Au substituting for Mo in ZrMoSi (Pnma) (25% Au) was studied in LDA, where its density of states within about 0.4 eV of the Fermi energy equals 0.560 states/eV per atom. A neutral V_Zr center (7-fold site) in Zr5Pb3Te (P6_3/mcm, No. 193) (36 atoms per supercell) was studied in HSE06, where its density of states within about 0.4 eV of the Fermi energy equals 0.416 states/eV per atom. FeCoSn2 (P4/mmm, No. 123) was studied in r²SCAN, where its density of states within about 0.4 eV of the Fermi energy equals 0.700 states/eV per atom, its spin polarisation near the Fermi level equals -46.57 % and its maximum local spin moment equals 1.760 Bohr magnetons. Ag substituting for Rh in RhCu2In (P4/mmm) (1 in 8) was studied in r²SCAN, where its density of states within about 0.4 eV of the Fermi energy equals 0.282 states/eV per atom. Within PBEsol, a neutral Ni_i center in WCo4NiSi9 (R3m, No. 160) (45 atoms per supercell) is found to have a density of states within about 0.4 eV of the Fermi energy of 0.333 states/eV per atom. Sn substituting for Ti (site 1 of 6) in Ti2CN (P3m1) (1 in 24) was studied in HSE06, where its density of states within about 0.4 eV of the Fermi energy equals 0.243 states/eV per atom. IrCoPbO6 (P312) was studied in PBEsol+U, where its density of states within about 0.4 eV of the Fermi energy equals 0.576 states/eV per atom. NbAu2 (I4/mmm) was studied in r²SCAN, where its density of states within about 0.4 eV of the Fermi energy equals 0.659 states/eV per atom. Within r2SCAN+SOC, a neutral Mg_Au center (9-fold site) in SrMg6Au4 (P-6m2, No. 187) (33 atoms per supercell) is found to have a density of states within about 0.4 eV of the Fermi energy of 0.419 states/eV per atom. A Mg_Cr center (4-fold site) in Cr23C6 (Fm-3m, No. 225) (1-in-23 replacement) was studied in HSE06, where its density of states within about 0.4 eV of the Fermi energy equals 0.578 states/eV per atom. A neutral Cr_P center (9-fold site) in MgCr6P4 (P-6m2, No. 187) (33 atoms per supercell) was studied in LDA, where its density of states within about 0.4 eV of the Fermi energy equals 1.049 states/eV per atom, its total magnetic moment per cell equals 0.004 Bohr magnetons and its maximum local spin moment equals 0.002 Bohr magnetons. V6RhGa (Pm-3) was studied in r2SCAN+SOC, where its density of states within about 0.4 eV of the Fermi energy equals 1.012 states/eV per atom.